Formula & Case & Functional & Longest intra-adsorbate I-Si bond length [Å] & Longest intra-adsorbate Si-H bond length [Å] \\
\hline
SiH2I2 adsorbed on Si-terminated tetragonal MoSi2(112) precovered with 1.8 C6H6 per nm² & surface cell area 1.65 nm² & rev-vdW-DF2 & 2.46 & 1.50 \\